| Crystal | Space group | Case | Theory | Electron work function [eV] |
|---|---|---|---|---|
| La5CSb3 | P63/mcm | (11-20) surface | r2SCAN meta-GGA | 3.4 |
| BiSn2Sr | R-3m | (10-14) face | r2SCAN+rVV10 | 3.9 |
| Ir2RbB2 | I4/mmm | (001) face | r2SCAN+rVV10 | 1.6 |
| IrZrAs | P63mc | (10-10) face | r2SCAN meta-GGA | 4.4 |
| Pt2PdY | P4/mmm | (111) face | DFT-LDA | 4.6 |
| GaMnNi2 | I4/mmm | (213) face | r2SCAN meta-GGA | 4.4 |
| InAu4Pd5 | Cmmm | (131) face | r2SCAN meta-GGA | 4.9 |
| Ti4Pb2C3 | P-3m1 | (0001) surface | r2SCAN meta-GGA | 4.7 |